DFT results

We ran PBEsol on PdPtSi2 [P2_1/m] (biaxial ε∥ = -2%, (010) plane) and found that its volume per atom is 14.5 Å³/atom.
We ran Stillinger-Weber (force field) on CdSeTeZn [P3m1] and found that its volume per atom is 27.8 Å³/atom.